| crystal | space group | theory | remark | result |
|---|---|---|---|---|
| Pd2Zn | Pnma | r2SCAN meta-GGA | - | elastic stiffness C44 64.3 GPa; elastic stiffness C55 30.5 GPa; elastic stiffness C66 57.3 GPa |
| La3Ga5NbO14 | C2 | r2SCAN meta-GGA | elastically unstable | elastic stiffness C11 187 GPa; elastic stiffness C12 95.5 GPa; elastic stiffness C13 99.6 GPa; elastic stiffness C22 179 GPa; elastic stiffness C23 107 GPa; elastic stiffness C33 259 GPa |